Computed values

Compound, Symmetry, System, Theory, Remark, Result
PtGaSi, -, "slab model of the (101) surface, thickness ≈ 10 Å, indices referred to the ordered cell, Sn substituted for the outermost Ga", HSE06, doubtful, density of states N(E) averaged over approximately EF ± 0.2 eV 0.209 states/eV per atom
CaLaYAg(110) slab, #99, d_slab = 5.1 Å, optB88-vdW, -, density of states N(E) averaged over approximately EF ± 0.2 eV 1.155 states/eV per atom
Ti2VMo2, R-3m, "(0001) surface, 9.0 Å film", HSEsol, -, density of states N(E) averaged over approximately EF ± 0.2 eV 0.799 states/eV per atom
TaMo2, P4/mmm, "(110) surface, 4.5 Å film", r2SCAN+SOC, -, density of states N(E) averaged over approximately EF ± 0.2 eV 1.124 states/eV per atom
NiZnAl₄(110) slab, #141, d_slab = 8.2 Å, r²SCAN, -, density of states N(E) averaged over approximately EF ± 0.2 eV 0.410 states/eV per atom
Ag₂Cu, #129, -, WC, -, density of states N(E) averaged over approximately EF ± 0.2 eV 0.284 states/eV per atom
LaNb₂Al₄, #139, -, PBEsol, -, density of states N(E) averaged over approximately EF ± 0.2 eV 0.798 states/eV per atom; Voigt–Reuss–Hill shear modulus 57.52 GPa; polycrystalline Young's modulus (Hill) 146.5 GPa; C11 191.2 GPa; C12 78.39 GPa; C13 70.23 GPa
ZrRuRhGa, #216, -, HSE06, -, density of states N(E) averaged over approximately EF ± 0.2 eV 0.046 states/eV per atom
SrAu3Sn2, C2/m, "(100) surface, 8.3 Å film", HISS, doubtful, density of states N(E) averaged over approximately EF ± 0.2 eV 0.215 states/eV per atom
BaAu₂Sn₂, #129, -, PBEsol, doubtful, density of states N(E) averaged over approximately EF ± 0.2 eV 0.489 states/eV per atom
L12 MnPd3, Pm-3m, "(111) surface, 8.9 Å film", PBEsol, doubtful, density of states N(E) averaged over approximately EF ± 0.2 eV 0.932 states/eV per atom; spin polarization near the Fermi level -19.46 %
Pd₂Au₆Al, -, "slab model of the (100) surface, thickness ≈ 14 Å, indices referred to the ordered cell, Ag substituted for the outermost Au", r²SCAN, -, density of states N(E) averaged over approximately EF ± 0.2 eV 0.314 states/eV per atom